amorphous Si3N4, surface groups: 4.3 NH2/nm² + 4.3 NH/nm², reaction N-H* + MoO2Cl2 → N-MoO2Cl* + HCl at a full inhibitor layer of methanesulfonic acid (bound by MeSO3H + NH2* → CH3SO3* + NH3; 3.4 per nm²), A = 1.16 nm², P = 10 Pa
functional: transition-state theory on rev-vdW-DF2//r2SCAN+rVV10
remark: not checked against measurements; its edge-sharing tetrahedra may be unusually reactive; one patch of a glass that a learned potential made; the slab has a lower form; with estimated vibrations
log10 of the net rate per site in s⁻¹, ignoring competing reactions (250 °C): -11.6
log10 of the net rate per site in s⁻¹, ignoring competing reactions (400 °C): -9.2
log10 of the net rate per site in s⁻¹, ignoring competing reactions (550 °C): -7.6

amorphous InGaZnO4 film surface with an areal OH density of 6.9/nm², reaction [C6H6N]* + HfCl4 → Cl* + [C6H6N]HfCl3 at a full inhibitor layer of aniline (bound by aniline + OH* → C6H6N* + H2O; 4.3 per nm²), less one molecule per cell,, A = 1.16 nm², P = 10 Pa
functional: transition-state theory on HSE06-D3(BJ)//r2SCAN+rVV10
remark: not checked against measurements; from a constrained structure, not a true saddle; one patch of a glass that a learned potential made; the separated products may be too high; the slab has a lower form; with estimated vibrations
log10 of the net rate per site in s⁻¹, ignoring competing reactions (150 °C): -1.9
log10 of the net rate per site in s⁻¹, ignoring competing reactions (250 °C): 0.8
log10 of the net rate per site in s⁻¹, ignoring competing reactions (350 °C): 1.3

AlN(0001) with 0.75 ML NH2 + 0.25 ML NH3 on the surface Al atoms, reaction Mo(C6H6)2 → Mo(C6H6)* + C6H6, A = 1.00 nm², P = 10 Pa
functional: transition-state theory on rev-vdW-DF2//r2SCAN+rVV10
remark: this method missed its lab check on sticking probabilities; a lower path may exist; a structure isn't fully relaxed; an upper limit; from a constrained structure, not a true saddle; the polar slab has an unscreened field; with estimated vibrations
log10 of the net rate per site in s⁻¹, ignoring competing reactions (150 °C): -19.5
log10 of the net rate per site in s⁻¹, ignoring competing reactions (250 °C): -15.9
log10 of the net rate per site in s⁻¹, ignoring competing reactions (350 °C): -13.3
log10 of the net rate per site in s⁻¹, ignoring competing reactions (450 °C): -11.5

hydroxylated monoclinic ZrO2(-111) with 4.5 bridging OH nm⁻², reaction [C4H9S]* + MoCl5 → Cl* + [C4H9S]MoCl4 at a full inhibitor layer of butanethiol (bound by BuSH + OH* → C4H9S* + H2O; 3.0 per nm²), A = 1.33 nm², P = 10 Pa
functional: transition-state theory on r2SCAN+rVV10
remark: not checked against measurements; in the adsorbed product the ligand only bridges to the surface; no saddle was found; the products lie above the transition state; with estimated vibrations
log10 of the net rate per site in s⁻¹, ignoring competing reactions (250 °C): 2.0
log10 of the net rate per site in s⁻¹, ignoring competing reactions (400 °C): 4.1
log10 of the net rate per site in s⁻¹, ignoring competing reactions (550 °C): 4.0